Simulation summary

1. the reaction RuCp2* + O* → Ru(cyclo[CCHCHCHCH])(Cp)* + OH* on Ru(0001) precovered with 5.0 O per nm², 1.59 nm² cell: r2SCAN+rVV10//rev-vdW-DF2 (remark: the same calculation in rev-vdW-DF2 missed its lab check on clean surfaces' barriers; only an estimate, as no saddle converged) reaction barrier referenced to the separately adsorbed reactants 0.90 eV
2. 4H-SiC, B substituting for C neighboring the C self-interstitial (B$_\text{C}$–C$_\text{i}$), 4H polytype, charge 0, spin 1/2, on the quasi-cubic site of C, about Cs symmetry, nucleus: Si with 3 C at 1.86 to 1.87 Å and 1 B at 1.87 Å, 2.88 Å from the atom with the most spin: r2SCAN on HSE06 geometries (remark: this charge is never the stable one; the isotropic part lacks core polarization) isotropic hyperfine constant a(²⁹Si) -134 MHz, axial component b of the ²⁹Si hyperfine tensor (A∥ = a + 2b) -12.8 MHz